Simulation summary

BLYP predicts that CaRhN in P4/mmm (remark: doubtful: it includes the strain energy of another functional's geometry) has a ΔEf of -0.9 eV atom⁻¹.